Calculated properties

formula	symmetry	theory	net spin moment [μ_B/atom]
Lu3GaN	Pm-3m	r²SCAN	0.00